Computed values

ωB97X-D3(BJ) run on gaseous AsHF⁺, singlet, cation of: fluorohydridoarsenic finished: energy of zero-point vibrations = 0.245 eV
LDA run on (111) superlattice composed of the perovskites SrTiO3 and SrHfO3, alternating slabs of 1 and 3 cation planes, no applied stress, P21/c, pseudocubic basis (a ≤ b ≤ c) (remark: not checked against measurements) finished: lattice parameter a = 3.985 Å, unit cell parameter b = 3.998 Å, c = 3.998 Å, unit-cell volume per formula unit (V/Z) = 63.69 Å^3, mean interoctahedral B–X–B bond angle = 158.3 °, largest departure of a unit-cell angle from 90° = 0.1 °
transition-state theory with Eckart tunneling on CCSD(T)//ωB97X-D3(BJ) run on reaction AlH(CH3)2(g) + SiHCl3(g) → AlH(SiCl3)(CH3)(g) + CH4(g) (remark: not checked against measurements) finished: log10(k∞/cm³ molecule⁻¹ s⁻¹) at 100 °C = -32.4, log10(k∞/cm³ molecule⁻¹ s⁻¹) at 200 °C = -28.7, log10(k∞/cm³ molecule⁻¹ s⁻¹) at 300 °C = -26.2, log10(k∞/cm³ molecule⁻¹ s⁻¹) at 400 °C = -24.4
r2SCAN+rVV10 run on amorphous SiO2 surface with 2.1 trimethylsiloxy and 2.1 OH groups per nm², band of the rock of CH3 bonded to Si (mixed with the antisymmetric Si-C stretch of CH3 bonded to Si; motion of the slab's own bonds; the 3rd highest in wavenumber of 3 such; 10 modes per cell), cell area 1.5 nm² (remark: such values missed their lab check in r2SCAN+rVV10; one small patch, and a learned potential made the glass; less sure, as it couples to atoms that were held) finished: harmonic vibrational frequency (intensity-weighted average) = 692 cm-1, harmonic freq. (deuterated, H → D) = 565 cm-1
rev-vdW-DF2 run on gaseous In2Br6, the dimer of InBr3, from the crystal with space group C2/m, 2 formula units per primitive cell finished: total dipole moment = 0.00 D, harmonic wavenumber of the lowest-frequency vibrational mode = 3 cm-1
HSE06 on r2SCAN geometries run on amorphous InGaZnO4, O atom (bonded to 1 In, 1 Ga and 1 Zn; 3.10 Å from the defect) at an O vacancy (charge 0; the missing O was bonded to 1 In and 2 Ga; nearest metals Ga at 1.9 Å, In at 2.2 Å, Ga at 3.0 Å, In at 3.0 Å and Zn at 3.5 Å) (remark: such values missed their lab check; a learned potential made the glass; includes a lasting rearrangement of the glass) finished: electric quadrupole coupling constant C_Q of the O-17 nucleus = 5.42 MHz
r²SCAN run on In-Ga-Zn oxide (amorphous, 1:3:6 metal atomic ratio), Ga atom (neighbours O at 1.83, 1.87, 1.91 and 1.97 Å; nearest metal Zn at 3.14 Å; 4.42 Å from the defect) at an O vacancy (charge +1; the missing O was bonded to 2 Ga and 1 Zn; nearest metals Ga at 1.7 Å, Ga at 1.7 Å, Zn at 2.0 Å, Zn at 3.1 Å and Zn at 3.5 Å) (remark: a learned potential made the glass; this form is never the stable one in HSE06) finished: s contribution to the local spin moment in the PAW sphere = 0.008 electrons, spin-up minus spin-down p occupancy of the atom's PAW sphere = 0.007 electrons, l = 2 spin population in the atom's PAW augmentation sphere = 0.001 electrons
optB88-vdW//rev-vdW-DF2 run on IrF6 adsorbate on Ir(211) (remark: the same calculation in rev-vdW-DF2 missed its lab check; some starts fell apart, so it may be short-lived) finished: adsorption energy E_ads (negative = bound) = -3.07 eV, formation energy E_f with respect to solid iridium and gaseous HF and H2 = 2.52 eV